Simulation summary

crystal	symmetry	system	theory	result
Pd5PbSi	P4/mmm	-	r²SCAN	shear modulus 56 GPa; Young's modulus E 150 GPa
Ir2Si	Pnma	(010) face	PBEsol	surface energy γ 2.56 J m-2
orthorhombic indium(III) molybdate	-	cobalt interstitial defect	r²SCAN	Co–host binding energy for a single guest atom -2.20 eV; lattice volume expansion due to a single cobalt interstitial -22.2 Å3; M_tot(host cell + one Co atom) − M_tot(host cell) 1 Bohr magnetons
AZTS	I-42m	-	HSE06	enthalpy of formation -0.49 eV/atom
Sc2Se2S	C2/m	(001) surface	r²SCAN	surface energy γ 0.64 J m-2
Mg2Ni3O8	C2/m	nickel-site chromium	r2SCAN, against HSE06's band edges	donor ionization energy 1.18 eV; distance of the deepest charge transition level from the closer band edge 1.18 eV; defect luminescence band maximum 1.17 eV; classical capture barrier 1.32 eV
hexagonal MnNiGa	P6_3/mmc	(10-13) face	r²SCAN	work function Φ 4.27 eV
VAl5	P6_322	(11-21) face	r²SCAN	work function Φ 4.21 eV